Within PBEsol, a (001) film of LiF (about 10 Å thick, with Na for the outermost Li) is found to have an ionization potential of 6.3 eV.
Measurements on TiSi2 (Fddd) find a work function of 3.95 eV. C54 titanium disilicide (001) (space group Fddd, no. 70) (film thickness 4.3 Å) was studied in PBEsol, where its work function equals 4.0 eV.
Neutral H at an interstitial site in monoclinic hafnium titanate (space group C2/m, no. 12) (calculated in a cell of 36 atoms) was studied in r2SCAN+rVV10, where its net spin moment of the cell equals 1 μB and its largest spin moment on one atom equals 0.455 μB.
Within PBEsol, the (010) surface of Mg2Zn4S3Te3 (space group Cm) (12.4 Å film) is found to have an electron affinity of 3.7 eV.
rhombohedral PbSiAs2 (space group R3m, no. 160) was studied in PBE+D3(BJ), where its volume equals 28 Å³ per atom.
tetragonal Cu2ZnPbS4 (100) (space group I-4, no. 82) (film thickness 13.9 Å) was studied in PBE, where its mean distance to the nearest neighbour equals 2.311 Å, its distance between the film's outermost nuclei equals 13.71 Å and its shortest distance between two atoms equals 2.183 Å.
A neutral H interstitial in AlF3 (space group Pm-3m) (32-atom cell, Al-rich) was studied in PET-OMat-S (machine-learned potential), where its defect formation energy equals 2.5 eV.
tetragonal Ca4AsSbO (100) (space group I4mm, no. 107) (film thickness 11.4 Å) was studied in PBE, where its work function equals 3.1 eV.
Within PET-OMat-S+D3(BJ) (machine-learned potential), orthorhombic disilicon dinitride oxide (010) (space group Cmc2_1, no. 36) (film thickness 8.3 Å) is found to have a surface energy of 2.3 J/m².
rhombohedral ZrTiN2 (10-10) (space group R-3m, no. 166) (film thickness 5.3 Å) was studied in LDA, where its work function equals 4.0 eV.
Experiment gives LiTaO3 (R3c) a band gap of 4.7 eV. Within LAK, ferroelectric lithium tantalate (space group R3c, no. 161) is found to have a calculated band gap of 4.4 eV.
Within r2SCAN+D3(BJ)-ATM, monoclinic NbMo2WTe8 (space group Pm, no. 6) is found to have a density of states within about 0.4 eV of the Fermi level of 0.292 states/eV per atom.
Within MACE-MPA-0 (machine-learned potential), rhombohedral Ce2PAs (space group R-3m, no. 166) is found to have a lowest optical phonon at the zone centre (negative if imaginary) of 110.1 cm⁻¹.
Within PBEsol, rhombohedral Al2CTe (space group R3m, no. 160) is found to have a lattice constant a of 3.625 Å, a lattice constant c of 19.98 Å, a density of 4.240 g/cm³, a mean distance to the nearest neighbour of 2.142 Å and a shortest distance between two atoms of 1.933 Å.
Within PBEsol, monoclinic Ga2Al2SiO8 (001) (space group C2/m, no. 12) (film thickness 14.9 Å) is found to have a surface energy of 1.6 J/m².
Within r2SCAN, a sheet of LaOBiSeS (remark: doubtful: it includes the strain energy of another functional's geometry) is found to have an energy of formation of -1.9 eV per atom.
orthorhombic NbMo3S8 (space group Pmm2, no. 25) was studied in r2SCAN+D3(BJ), where its lattice constant a equals 3.214 Å, its lattice constant b equals 12.18 Å and its lattice constant c equals 5.572 Å.
InScN2 (space group P3m1) was studied in PBEsol, where its volume equals 15 Å³ per atom.
A neutral Al vacancy defect (site 2 of 3) in orthorhombic InAl5Sb6 (space group C222, no. 21) (24-atom cell, μi = μi(pure element)) was studied in PBE (remark: doubtful: it includes the strain energy of another functional's geometry), where its defect formation energy equals 2.3 eV.
B2 ScCu (110) (space group Pm-3m, no. 221) (film thickness 4.6 Å) was studied in optB86b-vdW (remark: doubtful: it includes the strain energy of another functional's geometry), where its surface energy equals 1.5 J/m².
Within MS2, orthorhombic CoNiSi2 (space group Pmm2, no. 25) is found to have a density of states within about 0.4 eV of the Fermi level of 0.255 states/eV per atom, a spin polarisation near the Fermi level of -23.48 % and a largest spin moment on one atom of 0.515 μB.
ThCr2Si2-type LaPd2As2 was studied in RPBE, where its density of states within about 0.2 eV of the Fermi level equals 0.306 states/eV per atom.
face-centered cubic lithium metal (001) (film thickness 4.3 Å) was studied in PBEsol, where its surface energy equals 0.5 J/m².
trigonal Sr3HfTi2O9 (space group P-3m1, no. 164) was studied in r2SCAN, where its calculated widest gap near the Fermi level equals 2.677 eV and its calculated gap between filled and empty levels equals 2.677 eV.